First-principles data

| Crystal | Symmetry | Functional | Volume [Å^3/atom] |
|---|---|---|---|
| BrCl3Cs2Sn | I4mm, #107 | MACE-MPA-0 (machine-learned potential) | 40.9 |